DFT results

Formula  Space group  Functional  Voigt–Reuss–Hill shear modulus [GPa]  Hill-averaged Young's modulus [GPa]  Poisson's ratio (Voigt–Reuss–Hill average)  Polycrystalline longitudinal elastic wave velocity v$_{l}$ [km/s]  Polycrystalline transverse sound velocity [km/s]  Θ$_{D}$ (elastic) [K]
Fe$_{2}$PdNi  Pmm2  EAM (force field)  41.99  114.8  0.367  4.672  2.139  309.0